Computed values

We ran r2SCAN+U on BaCu30O16 (C222) and found that its net magnetic moment μ is 0.00 μB/atom.
We ran GGA-PBEsol on Sc<sub>6</sub>C<sub>2</sub>O<sub>2</sub>N (C2/m, #12) and found that its B<sub>0</sub> is 154 GPa.
When Pd<sub>2</sub>CuO<sub>3</sub> (Cccm, #66) is calculated with r2SCAN+U, the net magnetic moment μ is 0.00 μB/atom.
We ran r²SCAN on the (112) surface of Cu<sub>4</sub>Zr<sub>5</sub> (I4/mmm, #139) and found that its E<sub>vac</sub> − E<sub>F</sub> is 3.43 eV.
When the (110) surface of Ru<sub>3</sub>PaB (Pm-3m, #221) is calculated with r²SCAN, the E<sub>vac</sub> − E<sub>F</sub> is 3.86 eV.
We ran GGA-PBEsol on CoErSb (F-43m, #216) and found that its cell volume per atom is 20.0 Å3/atom.
We ran r²SCAN on V3Co3O (Fd-3m) and found that its maximum local magnetic moment is 2.05 μB, its μ_0M_s is 1.20 T, its magnitude of the spin polarization at the Fermi level is 64 % and its energy of the lowest non-ferromagnetic order relative to the ferromagnetic state is 49 meV per magnetic atom.
We ran HSE on Cs3MnBr5 (I4/mcm) and found that its double refraction at 193 nm calculated from HSE06 hybrid-functional bands is 0.083 and its n(193 nm, HSE06) is 2.22.
We ran r2SCAN+rVV10 on InSbS<sub>3</sub> (R3m, #160) and found that its formation energy per atom is -0.50 eV atom⁻¹.
We ran HSE on V<sub>3</sub>Mg<sub>4</sub>CuO<sub>12</sub> (I-42d, #122) and found that its net magnetic moment μ is 0.00 μB/atom.
When the (011) surface of Ga<sub>2</sub>Te<sub>5</sub> (Cmc2<sub>1</sub>, #36) is calculated with r2SCAN+rVV10 (remark: may be polar), the specific surface energy is 0.37 J/m^2.
When the (010) surface of SrOs3RhB4 (P-1) is calculated with r²SCAN, the specific surface energy is 2.02 J/m^2.
When the (501) surface of Zn<sub>7</sub>Cu<sub>11</sub>Pd<sub>2</sub> (Pmmm, #47) is calculated with r²SCAN, the specific surface energy is 1.32 J/m^2.
We ran r2SCAN, of the electrons alone, at long wavelengths on GaVO4 (P2/c) and found that its Δn is 0.050 and its refractive index is 1.824.
When Ga<sub>2</sub>Er<sub>11</sub>Si<sub>10</sub> (Immm, #71) is calculated with r2SCAN+rVV10, the elastic shear modulus is 72 GPa and the Young's modulus E is 174 GPa.
We ran phonons at Γ and the response to a field (r2SCAN) on In<sub>7</sub>Tl<sub>6</sub>NaS<sub>14</sub> (R-3, #148) (temperature: 600, bands: hse06, carriers: electrons, doping: 19) and found that its ε<sub>static</sub> as supplied to AMSET is 32.2 and its effective polar-optical-phonon (POP) energy is 26 meV.
We ran r²SCAN on NbCu<sub>3</sub>Te<sub>2</sub>S<sub>2</sub> (Cmm2, #35) and found that its formation energy per atom is -0.54 eV atom⁻¹.
When LiAg3Si2O6 (P21) is calculated with HSE, the theoretical energy band gap is 2.67 eV.
When the (100) surface of NiTiSb (F-43m, #216) (no spin) is calculated with DFT-LDA, the E<sub>vac</sub> − E<sub>F</sub> is 4.39 eV.
When Rb<sub>4</sub>Hf<sub>2</sub>O<sub>2</sub>F<sub>10</sub> (C2/m, #12) is calculated with r2SCAN+rVV10, the formation energy per atom is -3.43 eV atom⁻¹.
We ran HSE on Sn<sub>4</sub>Sr<sub>3</sub>S<sub>5</sub> (R-3m, #166) and found that its theoretical minimum direct band gap is 0.75 eV.
When the (100) surface of TaCdBa<sub>2</sub>O<sub>6</sub> (Fm-3m, #225) is calculated with r2SCAN+D3, the E<sub>vac</sub> − E<sub>F</sub> is 4.30 eV.
We ran strained cells' levels (r2SCAN, without spin-orbit coupling) on OsSi2 (Cmce) (temperature: 900, bands: hse06, carriers: electrons, doping: 19) and found that its conduction-band deformation potential is 6.7 eV.
We ran r²SCAN on Sr3CaCo4N4 (Pmmm) and found that its elastic shear modulus is 53 GPa and its Young's modulus E is 133 GPa.
When In<sub>4</sub>Zn<sub>2</sub>Ag<sub>6</sub>La (Ibam, #72) is calculated with r²SCAN, the mass per unit volume is 8.50 g/cm^3, the atomization energy per atom is 2.78 eV atom⁻¹ and the density of states at the Fermi level is 0.39 per eV per atom.
When Hf2SnGeO8 (I-42m) is calculated with r²SCAN, the mass per unit volume is 8.67 g/cm^3 and the atomization energy per atom is 6.30 eV atom⁻¹.
When the (100) surface of CaLaFeO4 (Cmc21) is calculated with r2SCAN+U (remark: may be polar), the specific surface energy is 1.90 J/m^2.
When AlAgP<sub>2</sub>S<sub>6</sub> (P-31c, #163) is calculated with HSE06+D3, the cell volume per atom is 19.3 Å3/atom.
We ran r²SCAN on Sb<sub>5</sub>Te<sub>4</sub> (P-3m1, #164) and found that its net magnetic moment μ is 0.00 μB/atom.
When V5CN4 (P-6m2) is calculated with GGA-PBEsol, the B<sub>0</sub> is 350 GPa.
We ran Boltzmann equation in the hybrid HSE06 on Ga<sub>2</sub>Pd<sub>2</sub>O<sub>7</sub> (C2/m, #12) (temperature: 300) and found that its average lattice thermal conductivity at 300 K from the Boltzmann transport equation (HSE06) is 21.29 W m-1 K-1, its smallest eigenvalue of the HSE06 κ<sub>l</sub> tensor at 300 K is 4.27 W m-1 K-1, its lattice thermal conductivity anisotropy κ<sub>max</sub>/κ<sub>min</sub> at 300 K (HSE06) is 10.1, its average frequency-normalised phonon broadening at 300 K at the HSE06 level is 0.9 % and its relative coherence contribution to the lattice thermal conductivity at 300 K (BTE, HSE06) is 1.54 %.
We ran r2SCAN+rVV10 on the (01-11) surface of Al<sub>3</sub>Au<sub>2</sub> (P-3m1, #164) and found that its specific surface energy is 0.99 J/m^2.